Calculated properties

Ta2W2C3Si in C2/m
functional: DFT (PBEsol)
remark: without LO-TO splitting
top optical phonon: 682 cm-1

Mn3Ga4 in R-3m
functional: PET-OMat-S (machine-learned potential)
remark: without LO-TO splitting
top optical phonon: 244 cm-1

YZrAs in I4/mmm
functional: PET-OMAD-S (machine-learned potential)
remark: without LO-TO splitting
top optical phonon: 235 cm-1

ScSbO4 in P21/c
functional: MACE-MPA-0 (machine-learned potential)
remark: without LO-TO splitting
top optical phonon: 743 cm-1